First-principles data

At the r2SCAN+rVV10 level, a neutral Sb-on-Ti antisite in Zr3Ti3NiSb2 (P31m) (27-atom cell, from the pure elements) shows a formation energy of 0.22 eV.
At the DFT-PBEsol level, the (110) face of C49 TiSi₂ (No. 63) (17.0-Å-thick slab) shows a computed band gap of 0.00 eV. As measured, bulk TiSi2 (C49, Cmcm) has a band gap of 0 eV (metallic, no gap).
At the DFT (LDA) level, a sulfur-for-oxygen substitution (3-fold site) in monoclinic Li1 O2 Rb1 Zn1 (No. 12) (12.5% S substitution) shows a computed widest gap near the Fermi level of 2.057 eV and a computed gap between filled and empty levels of 2.057 eV.
At the PET-OMat-S (machine-learned potential) level, Ta4VC4 (I4/m) shows a volume of 11.9 Å³/atom.
According to DFT-PBEsol, orthorhombic Al2 Ni1 Sc1 (No. 63) has a formation energy of -0.67 eV/atom.
At the DFT (LDA) level, trigonal C2 N5 Nb4 Ta3 (No. 156) shows a density of states within about 0.4 eV of the Fermi level of 0.376 states/eV per atom.
At the DFT-PBEsol level, a neutral Pt vacancy (10-fold site) in Ca2Pt6Si3 (P31m) (33-atom cell) shows a density of states within about 0.4 eV of the Fermi level of 0.405 states/eV per atom.
At the HSE06+D3(BJ) level, a neutral xenon interstitial defect in triclinic Br2 N3 S2 V1 (No. 2) (pure-element reservoirs, 32-atom supercell) (remark: doubtful: it includes the strain energy of another functional's geometry) shows a formation energy of 1.27 eV.